Simulation summary

With rev-vdW-DF2, we obtain for the bond scission of adsorbed MoH₂ that gives MoH* and H* on molybdenum (110) a Mo-H distance in the transition state (breaking bond) of 2.37 Å, a magnitude of the transition state's imaginary frequency (rigid slab) of 561 cm-1, a net Bader charge on the adsorbate in the transition state of -0.64 e and a zero-point correction to the forward barrier of -0.08 eV. Calculations on the MoSi₂(101̄1) surface reaction MoH₂* → MoH* + H* (hexagonal crystal structure, Si-terminated slab) with rev-vdW-DF2 (remark: the barrier may be far too high, as the path may not begin at the reactant's lowest pose) yield a Mo-H distance in the transition state (breaking bond) of 2.57 Å, a magnitude of the transition state's imaginary frequency (rigid slab) of 435 cm-1, a net Bader charge on the adsorbate in the transition state of -0.26 e and a zero-point correction to the forward barrier of -0.05 eV.